the filling of voids (a learned potential's choice of filling) run on MnO2 (#166), element: Li finished: moles of Li atoms taken up per mole of host formula units = 1